{"compound": "Li-In-Ga compound LiInGa", "space_group": "Cmcm", "method": "r²SCAN", "mass per unit volume [g/cm³]": 5.51, "energy above the convex hull of competing phases [meV per atom]": 87, "cohesion energy [eV per atom]": 2.48, "N(EF) [per eV per atom]": 0.29}
{"compound": "layered hexagonal MgMoN2", "method": "r²SCAN", "mass per unit volume [g/cm³]": 6.38, "cohesion energy [eV per atom]": 5.30}
{"compound": "Fr2LiVO4", "space_group": "Cmc21", "method": "r²SCAN+rVV10", "mass per unit volume [g/cm³]": 6.10, "energy above the convex hull of competing phases [meV per atom]": -28}
{"compound": "potassium sodium aluminum fluoride K2NaAlF6", "space_group": "Fm-3m", "method": "r²SCAN+rVV10", "mass per unit volume [g/cm³]": 3.10, "energy above the convex hull of competing phases [meV per atom]": -51, "cohesion energy [eV per atom]": 4.72, "experiment": "density = 3.002 g/cm³ (elpasolite, calculated from X-ray cell)"}
{"compound": "Tl2TiO3", "space_group": "P-1", "method": "r²SCAN", "mass per unit volume [g/cm³]": 7.29, "energy above the convex hull of competing phases [meV per atom]": 33, "cohesion energy [eV per atom]": 4.94}
{"compound": "rubidium thallium lead fluoride Rb2TlPb3F9", "space_group": "P3c1", "method": "r²SCAN", "mass per unit volume [g/cm³]": 6.41, "energy above the convex hull of competing phases [meV per atom]": 17, "cohesion energy [eV per atom]": 3.88}
{"compound": "calcium indium phosphide CaIn2P2", "space_group": "R-3m", "method": "r²SCAN", "mass per unit volume [g/cm³]": 4.44, "energy above the convex hull of competing phases [meV per atom]": -66}
{"compound": "lutetium ruthenium boride LuRuB2", "space_group": "Pnma", "method": "r²SCAN", "mass per unit volume [g/cm³]": 10.42, "energy above the convex hull of competing phases [meV per atom]": -13, "cohesion energy [eV per atom]": 6.46, "N(EF) [per eV per atom]": 0.58}
{"compound": "potassium molybdenum selenide K2MoSe4", "space_group": "Pnma", "method": "r²SCAN+rVV10", "mass per unit volume [g/cm³]": 3.77, "cohesion energy [eV per atom]": 3.61}
{"compound": "BaSbO2Cl", "space_group": "Cmcm", "method": "r²SCAN+rVV10", "mass per unit volume [g/cm³]": 5.27, "energy above the convex hull of competing phases [meV per atom]": -58, "cohesion energy [eV per atom]": 4.80}
{"compound": "cesium tin iodide Cs2SnI6", "space_group": "Fm-3m", "method": "r²SCAN+rVV10", "mass per unit volume [g/cm³]": 4.86, "energy above the convex hull of competing phases [meV per atom]": -34, "cohesion energy [eV per atom]": 2.61}
{"compound": "BeIBr", "space_group": "Cmmm", "method": "rev-vdW-DF2", "mass per unit volume [g/cm³]": 3.82, "energy above the convex hull of competing phases [meV per atom]": 22}